DFT results

crystal; theory; remark; result
tetragonal W2B(001) with a cubic Ir(100) overlayer; r2SCAN+rVV10; -; "work of separation W_sep 7.50 J/m²; minimum interfacial distance 2.59 angstrom; contact potential difference Φ(film) − Φ(substrate) 0.563 eV"
monoclinic Ir4Si5(001) with a cubic LaS(100) overlayer; r2SCAN+rVV10; -; "work of separation W_sep 1.86 J/m²; minimum interfacial distance 2.79 angstrom; contact potential difference Φ(film) − Φ(substrate) -2.35 eV"
cubic ZnSe(110) with a hexagonal Zn(0001) overlayer; r2SCAN+rVV10; this method failed a lab check: work of separation; work of separation W_sep 0.318 J/m²
Pnma SnSe(100) on Pnma BaCu2Se2(001); r2SCAN+rVV10; -; "work of separation W_sep 0.627 J/m²; minimum interfacial distance 2.45 angstrom; interfacial dipole -1.38 eV"